| Compound | Symmetry | Case | Method | Result |
|---|---|---|---|---|
| BaCeZn2Si2 | P-3m1 | - | r²SCAN | average partial charge on barium by Bader partitioning 1.22 e; average partial charge on cerium by Bader partitioning 1.48 e; average partial charge on zinc by Bader partitioning -0.29 e; average partial charge on silicon by Bader partitioning -1.07 e |
| Ba6Au3Sb | P21/m | 121Sb Mössbauer spectroscopy | r²SCAN | Sb Mössbauer shift δ (w.r.t. InSb) 1.01 mm/s; Sb quadrupole interaction eQV_zz 1.95 mm/s; antimony electric field gradient (Vzz) -4.44 ×10²¹ V/m²; electric field gradient asymmetry η at the antimony nucleus 0.38 |